DFT results

Formula; Symmetry; System; Functional; Volume [Å³/atom]
Y2NiRh; Pmma, No. 51; superlattice with 1/1 periodicity; HSE06 hybrid DFT; 21.6